Compound; Space group; Functional; Remark; ΔE (vs. Pnma phase) [meV per atom]
calcite CaCO3; R-3c; MACE-MPA-0 (machine-learned potential); -; -12.06
LiO₃Ta; P4/mbm; PBEsol; -; -11.35
O₂Zr; C2/m; r2SCAN; -; -130.4
Rh2O3(II)-type In₂O₃; -; SCAN; doubtful: it includes the strain energy of another functional's geometry; -185.3